With PET-OMat-S (machine-learned potential), we obtain for Mg2C (dimagnesium carbide) in Fm-3m (uniaxial strain ε = +1% along [111]) a volume of 13.6 Å³ per atom.
Calculations on Pb7S3Se3Te in R3m with SevenNet-0 (machine-learned potential) yield a volume of 29.5 Å³ per atom.